## ordered Sb₂S₂.₅Se₀.₅ (space group Cm)
PBE+D3(BJ) results
volume: 24.1 Å³/atom